Within SevenNet-0 (machine-learned potential), Si3C (space group P-4m2) (+2.4% biaxial strain in the (001) plane) (remark: doubtful: it relaxed to a cell whose proportions differ from the given one's by over 8%) is found to have a cell volume per atom of 14.7 Å3/atom.

Within PBEsol, Pt<sub>3</sub>Ge (space group C2/m, #12) (at 3 GPa) is found to have a cell volume per atom of 14.8 Å3/atom.

W4Se7Te (space group Cm) was studied in GFN1-xTB (tight binding), where its cell volume per atom equals 18.9 Å3/atom.

Within rev-vdW-DF2, manganese bromide (space group C2/m, #12) (at 1 GPa) is found to have a cell volume per atom of 25.1 Å3/atom.